C₇H₁₁MnN₅O₇ (P1̄); HSE06; calculated least direct gap 3.83 eV
Pd3AuSn (C2/c); r2SCAN; calculated band gap with spin-orbit coupling 0.00 eV